Simulation summary

According to HSE06 ΔSCF on r2SCAN geometries, the In_Si-C_Si associate in diamond cubic Si (space group No. 227) (charge -1, atom: C with 3 Si at 1.95 Å and 1 In at 2.31 Å, part of the defect) (remark: such values missed their lab check; one k-point can split like atoms by about 0.3 eV) has a C 1s core-level shift with respect to C_Si in the 0 charge state of -1.04 eV.

According to HSE06 ΔSCF on r2SCAN+rVV10 geometries, a C atom (in C9H10O2Ru; bonded to 3 H and C) of reacted RuCpEt(CO)2 (inserted into a surface Si-N bond) on amorphous Si3N4 with 4.3 NH2 and 4.3 NH per nm² (coverage 0.86 per nm²) (remark: not checked against measurements; one small patch, and a learned potential made the glass; the surface is metastable, as it has a lower form; other products may be lower) has a core-level C 1s binding-energy shift (relative to C bonded to 3 H and C in gaseous RuCpEt(CO)2) of -1.85 eV.

According to HSE06 ΔSCF on r2SCAN+rVV10 geometries, a C atom (in C7H20NSi, which has no bond to the surface; bonded to 2 H, N and C; one of 2 alike) of reacted SiMe3(NEt2) (turned into C7H20NSi (with H from the slab, with no bond to the surface)) on a-SiO2 (4.1 OH/nm²) (at a coverage of 0.69/nm²) (remark: not checked against measurements; one small patch, and a learned potential made the glass; the surface is metastable, as it has a lower form; other products may be lower) has a core-level C 1s binding-energy shift (relative to C bonded to 2 H, N and C in gaseous SiMe3(NEt2)) of 0.97 eV.

According to r2SCAN ΔSCF on r2SCAN+rVV10 geometries, a C atom (bonded to H, 2 C and Mg; one of 5 alike) of intact adsorbed MgCp2 on hydroxylated m-HfO2(-111) slab with 2.3 singly coordinated and 2.3 bridge-bonded OH groups per nm² of surface (at a coverage of 0.76/nm²) (remark: not checked against measurements; partly dissociated, with a bond stretched by over 18%) has a C 1s binding energy shift relative to C bonded to H, 2 C and Mg in gas-phase MgCp2 of -1.47 eV, an initial-state part of the C 1s shift (relative to C bonded to H, 2 C and Mg in gaseous MgCp2) of -0.20 eV and a final-state (screening) part of the C 1s shift (relative to C bonded to H, 2 C and Mg in gaseous MgCp2) of -1.27 eV.

At the r2SCAN ΔSCF on r2SCAN+rVV10 geometries level, a C atom (bonded to 3 H and Si; C-Si 1.90 Å) of intact adsorbed SiMe4 on Ir(111) slab with a p(2×2) array of O adatoms in threefold fcc positions (¼ monolayer) (at a coverage of 0.98/nm²) (remark: not checked against measurements) shows a core-level C 1s binding-energy shift (relative to C bonded to 3 H and Si in gaseous SiMe4, after adding the adsorbate-free surface's work function) of -0.94 eV, an initial-state part of the C 1s shift (relative to C bonded to 3 H and Si in gaseous SiMe4, after adding the adsorbate-free surface's work function) of 1.83 eV and a final-state (screening) part of the C 1s shift (relative to C bonded to 3 H and Si in gaseous SiMe4, after adding the adsorbate-free surface's work function) of -2.77 eV.

At the PBEsol ΔSCF on r2SCAN+rVV10 geometries level, a C atom (bonded to 3 H and C) of intact adsorbed Si(nPr)Cl3 on bare Ru(0001) slab (at a coverage of 0.99/nm²) (remark: not checked against measurements; at best metastable, as a reacted form is lower) shows a core-level C 1s binding-energy shift (relative to C bonded to 3 H and C in gaseous Si(nPr)Cl3, after adding the adsorbate-free surface's work function) of -1.24 eV.

According to RPBE ΔSCF on r2SCAN+rVV10 geometries, a C atom (bonded to 2 H, C and S) of intact adsorbed EtSH on bare Mo(110) slab (at a coverage of 0.89/nm²) (remark: not checked against measurements; at best metastable, as a reacted form is lower) has a core-level C 1s binding-energy shift (relative to C bonded to 2 H, C and S in gaseous EtSH, after adding the adsorbate-free surface's work function) of -1.88 eV.

At the HSE06 ΔSCF on r2SCAN+rVV10 geometries level, a C atom (bonded to 3 H and Al; one of 2 alike) of intact adsorbed AlMe2Cl on amorphous Al2O3 with 7.2 F per nm² (coverage 0.90 per nm²) (remark: not checked against measurements; one small patch, and a learned potential made the glass; the surface is metastable, as it has a lower form; a bond of the surface opens) shows a C 1s binding energy shift relative to C bonded to 3 H and Al in gas-phase AlMe2Cl of -0.59 eV.